Computed values

HSE06@PBE predicts that high-temperature clinoenstatite (magnesium metasilicate) (space group C2/c) has a calculated Eg of 6.4 eV. Experimentally, MgSiO3 (enstatite, Pbca) has a band gap of 8.8 eV (300 K, normal-incidence specular reflectance).
PBE gives the (10-10) surface of RuNi (space group R-3m) (4.5 Å film) a mean density of states in a window of roughly ±0.2 eV centred on EF of 1.911 states/eV per atom.
optB88-vdW gives the Ga-Al-Bi compound GaAlBi2 (space group P3m1) an incompressibility of 37 GPa.
PBE+rVV10L gives the tantalum tungsten sulfide TaWS4 (space group C2/m) a mean density of states in a window of roughly ±0.4 eV centred on EF of 0.403 states/eV per atom.
r2SCAN+rVV10 gives rock-salt rubidium hydride(110) (space group Fm-3m) (12.6 Å thick film) an electron affinity of 0.5 eV.
r²SCAN gives a neutral Cl vacancy in Na3Cl2Br (space group I4/mmm) (30-atom cell) a net spin magnetic moment per cell of 1.001 μ_B and a maximum spin magnetic moment on a single atom of 0.015 μ_B.
r²SCAN gives a slab cut parallel to the (110) plane of lithium chloride (thickness: approx. 7 Å) an ionization energy of 7.1 eV.
PBEsol predicts that HfSi2GeO8 (space group P-1) has an alloy formation enthalpy from the C2/m parent compounds Si3GeO8 and Hf3GeO8 of 74.30 meV/atom and a harmonic mean of the directional hole effective masses of 1.552 m0.
PBE predicts that the indium gallium arsenide In2GaAs3 (space group P1) has a lattice parameter a of 4.253 Å, a b-axis lattice constant of 8.219 Å, a unit-cell parameter c of 10.18 Å, a ρ of 5.259 g/cm³, a mean NN distance of 2.569 Å and an average bond length from In to its 4 closest atoms of 2.663 Å.
PBEsol gives Hg4S2SeTe(010) (space group Cm) (4.3 Å thick film) a calculated smallest valence-to-conduction band gap at the same k-point of 1.241 eV.
PBE predicts that a 2D slab of Bi2Sb2Se3S3 has an electron affinity of 5.2 eV.
PBE gives a neutral Ag antisite on the Sb site (site 2 of 3) in lanthanum silver copper antimonide La2AgCuSb4 (space group P-4m2) (cell size N_atoms = 32) a mean outward relaxation of the nearest neighbours around the defect of -0.017 Å and a largest atomic shift in the host crystal of 0.096 Å.
PBE+D3(BJ) gives a sheet of MoSeTe (space group P-3m1) (2 layers) a mean NN distance of 2.597 Å, a height difference Δz between the highest and lowest atoms of 9.986 Å and an average layer-to-layer distance of 6.409 Å.
PBE gives the (11-20) surface of GeSiCSn (space group R3m) (3.8 Å film) a calculated Eg of 0.8 eV.
PBE0@PBE predicts that Ge2N2O(010) (space group Cmc21) (5.8 Å thick film) has an electron affinity of 4.1 eV.
LDA predicts that a 2D slab of silver(I) nitrite (space group Imm2) (1 layer thick) has a calculated smallest valence-to-conduction band gap at the same k-point of 1.195 eV.
TPSS predicts that Al at the Cd position in tin cadmium selenide SnCdSe2 (space group P4/mmm) (site fraction 1/8) (remark: doubtful: it includes the strain energy of another functional's geometry) has a substitution energy of 0.1 eV.
LDA predicts that P at the C position in LaB5C (space group P4mm) (site fraction 1/4) (remark: doubtful: it includes the strain energy of another functional's geometry) has a substitution energy of 2.0 eV.
PBEsol predicts that dirhodium phosphide(111) (space group Fm-3m) (15.8 Å thick film) has a mean density of states in a window of roughly ±0.2 eV centred on EF of 0.377 states/eV per atom.
rev-vdW-DF2 gives a 2D slab of GeBiSbTe4 (space group P2/m) (1 layer thick) an electron affinity of 4.3 eV.
PET-OMat-S (machine-learned potential) gives WGeSi(100) (space group Cmcm) (4.6 Å thick film) an E_surf of 1.7 J/m^2.
HSE06@PBE gives a (010)-oriented surface of gallium aluminum arsenide GaAl3As4 (space group Cm) (9.9 Å thick film) a calculated smallest valence-to-conduction band gap at the same k-point of 2.393 eV. As measured, bulk Ga0.25Al0.75As (alloy, F-43m) has a smallest direct gap of 2.42 eV (300 K, Schottky barrier photoresponse).
PET-OMat-S+D3(BJ) (machine-learned potential) gives Na4MgTe2Cl2(100) (space group I4/mmm) (5.9 Å thick film) an E_surf of 0.2 J/m^2.
r²SCAN gives the (100) surface of LaRhGe3 (space group I4mm) (8.8 Å film) a vacuum work function of 4.1 eV.
PBEsol predicts that half-Heusler ScPdSb (remark: doubtful: the gap is so narrow that the bands may be inverted) has an average electron effective mass of 0.81 m0.
PBE gives a neutral Se vacancy (2-fold site) in cesium iron selenide CsFeSe2 (space group Immm) (cell size N_atoms = 32) (remark: doubtful) a net spin magnetic moment per cell of 24.93 μ_B.
HSE06@PBE gives GaB2Al3N6 (space group P31m) a calculated widest DOS gap near the Fermi level EF of 5.276 eV and a calculated occupied-unoccupied gap of 5.276 eV.
PBE+D3(BJ) predicts that Al2PCl (space group Pmn21) has an atomic volume of 24 Å³/atom.
vdW-DF-cx gives a (11-20)-oriented surface of lithium bismuth niobium oxide Li2BiNbO6 (space group R-3) (10.3 Å thick film) an ionization energy of 7.1 eV.
PBE+D3 gives a neutral Ga vacancy (site 3 of 3) in Ga3Al3As5Sb (space group P3m1) (cell size N_atoms = 36) a calculated occupied-unoccupied gap of 0.000 eV.
PBEsol gives the cerium hafnium oxide CeHf3O8 (space group Pm-3m) a largest normal-mode wavenumber at the simulation cell's Brillouin-zone center of 677.3 cm⁻¹.
PBEsol predicts that VWN2 (space group Pmm2) has a lattice parameter a of 2.745 Å, a b-axis lattice constant of 2.801 Å and a unit-cell parameter c of 4.824 Å.